Simulation summary

- BePt17O36 (P-3m1, #164): HSE computed Eg 0.00 eV